Computed values

Crystal	Symmetry	Functional	Formation enthalpy [eV/atom]
Hf₂TeO₇	P2₁/c	DFT-r2SCAN	-2.6
MoRe₂Al	Fm-3m	DFT-r2SCAN	-0.1